First-principles data

Sr2SiO4 (Pnma)
functional: r2SCAN, quasi-harmonic to first order
thermal expansion coefficient along the c axis at 300 K calculated with r2SCAN: 13.3 ppm/K